Calculated properties

PtCd (space group P4/mmm)
functional: RPBE + Boltzmann transport
remark: the same calculation in r2SCAN missed its lab check
phonon-limited electrical resistivity along a at 295 K: 5.56 μΩ-cm
phonon-limited electrical resistivity along c at 295 K: 3.20 μΩ-cm
average electrical resistivity over crystal directions at 295 K, phonon scattering only: 4.46 μΩ-cm

GaN, substitutional fluorine impurity at the nitrogen site, net charge +2 e
functional: r2SCAN
smallest eigenvalue of the on-site force-constant matrix of F: 3.6 eV/Å²
middle eigenvalue of the on-site force-constant matrix of F: 3.7 eV/Å²
F self-force constant along the stiffest principal axis: 3.7 eV/Å²

otherwise H-covered Si(110), band of the bend of GeH bonded to Ge and two Si (2 modes per cell) at the reacting site after the step Si2H6(g) → Si2H5* + H* (at two bonded surface atoms (bare Ge and bare Ge)), 1.3 nm² cell
functional: PBEsol
remark: not checked against measurements; the product may have lower forms; rough, from few k-points
absolute IR intensity A per cell (E ∥ surface, both directions summed): 560 km/mol

amorphous In-Zn oxide (In:Zn = 2:1), In atom (bonded to 5 O at 2.11 to 2.19 Å), defect-free, quenched sample 2
functional: LAK on r²SCAN geometries
remark: such values missed their lab check, which had only other elements; a learned potential made the glass; the sign means little, as η is near 1
¹¹⁵In NMR quadrupolar coupling parameter C_Q: -50 MHz

interstitial oxygen in amorphous InGaZnO₄, at a site where it rests at charge 0 as a peroxide ion, with O bonded to Ga at 1.96 Å, Zn at 2.07 Å, In at 2.38 Å, and O bonded to Ga at 2.05 Å, Ga at 2.12 Å, In at 2.38 Å
functional: HSE06 (relaxed in HSE06)
remark: a learned potential made the glass; not checked against measurements, and a related check on crystals missed; one site in one model; includes a lasting rearrangement of the glass
effective Hubbard correlation energy U of the defect: -0.75 eV

HfO₂:Ce (Pca2₁, Ce on 6.25% of cation sites), (111) film, -3% biaxial strain, Hf₃₀Ce₂O₆₄ SQS cell, homogeneous polarization switching with polar and spacer layers interchanged
functional: r²SCAN+rVV10
remark: not checked against measurements
energy barrier to polarisation reversal, ΔE_b: 31.9 meV per formula unit
energy of the polarization-reversed state with respect to the starting state, for a fixed dopant arrangement: 0.0 meV per formula unit
ferroelectric polarization P_s along c, half of the total reversal 2P_s: 55.9 μC/cm2
spontaneous polarization along the film normal: 33.7 μC/cm2

amorphous oxide of In and Zn in the atomic ratio 1:5, O atom (of those within 4 Å) whose 1s level changes most at interstitial H (charge -1)
functional: HSE06 ΔSCF on r²SCAN geometries
remark: not checked against measurements; a learned potential made the glass; most sites probably have a lower form
O 1s XPS BE shift variability between sites (1 SD, n = 8): 0.33 eV

intermediate in the aqueous cleavage of the Si-O bond of SiF2-O in the ring SiF2O(SiH2O) (a cluster model of strained SiO2) by F⁻, 3 further explicit waters, etchant at 1 mol/L, associative path; at this point: adduct
functional: ωB97M-V/SMD//B3LYP-D4
WBI(Si–O_leaving): 0.48
IAO net charge q(Si) of the central atom: 2.01 e
net atomic charge of the leaving O from IAO population analysis: -1.02 e

gaseous TiCp2Me⁻, triplet, anion of: bis(cyclopentadienyl)(methyl)titanium
functional: ωB97X-D3(BJ)
highest Hirshfeld spin population on one cyclopentadienyl ligand: 0.21
Hirshfeld spin on the Me ligand: 0.04

clean Si(001)-2×1, with its top two layers of Ge, neutral In atom on Si's site, 2.36 nm² cell
functional: r²SCAN+rVV10
mean length of the In atom's bonds to the host (in the third atomic layer (between the dimer rows)): 2.56 Å
mean length of the In atom's bonds to the host (in the fourth atomic layer (between the dimer rows)): 2.55 Å
mean distance from indium in the sixth atomic layer to its bonded host neighbours: 2.53 angstrom
mean length of the In atom's bonds to the host (in the ninth atomic layer): 2.53 Å

CaIrSn2 (space group Cmcm), r2SCAN structure, axes a < c < b
functional: PBEsol + Boltzmann transport with a constant relaxation time
remark: the same calculation in r2SCAN missed its lab check on Hall coefficients for a constant mean free path
ordinary low-field Hall coefficient R_H for B ∥ a at 295 K (negative for electrons): 4.84 ×10⁻¹⁰ m³/C
normal Hall coefficient at 295 K (low field along b, negative for n-type conduction): 5.35 ×10⁻¹⁰ m³/C
low-field ordinary R_H (295 K, H ∥ c): 3.48 ×10⁻¹⁰ m³/C
ordinary ⟨R_H⟩ (295 K, B → 0, orientation average): 4.55 ×10⁻¹⁰ m³/C

Si dangling bond with two Si and one O back bonds near the interface of Si(001) with a ZrO₂/SiO₂ stack, top interface SiO₂/Si(001), no. 1, 0.6 Å on the Si side
functional: r2SCAN
remark: one site in one model; the same calculation in HSE06 failed its lab check
effective Hubbard correlation energy U of the defect at charge 0: 0.94 eV